Simulation summary

According to r²SCAN+rVV10 shifted to the HSE06 gap, K2NaNpSe4 [P2/m] has a calculated onset–gap separation (E_onset − E_gap) of 0.24 eV, a direct absorption onset at α = 10 μm⁻¹ of 1.39 eV, a direct optical absorption coefficient α at λ = 589 nm of 9.6 per μm and an ideal solar cell efficiency for a 0.5 μm thick absorber with direct absorption only of 25.0 %.
At the DFT (r2SCAN) level, Gd2Zn(SO4)2(TeO3)2 [P-1, No. 2] shows a ⟨V_Bader⟩(Gd) of 14.3 Å³, a ⟨V_Bader⟩(Zn) of 8.5 Å³, a ⟨V_Bader⟩(Te) of 19.2 Å³, a ⟨V_Bader⟩(S) of 3.5 Å³ and a ⟨V_Bader⟩(O) of 15.0 Å³.